Simulation summary

1. Si2N2O [Cmc21], B on Si's site next to N on O's site, charge -1, spin 1/2, about C1 symmetry: HSE06 net spin on all the B atoms -0.01 electrons, net spin on all the N atoms 0.98 electrons, net spin on all the O atoms 0.01 electrons, net spin on all the Si atoms 0.02 electrons
2. BN [F-43m], O on N's site next to a vacancy of B, charge -1, spin 1/2, about Cs symmetry: PBEsol on HSE06 geometries net spin on all the B atoms 0.02 electrons, net spin on all the N atoms 0.98 electrons, net spin on all the O atoms 0.00 electrons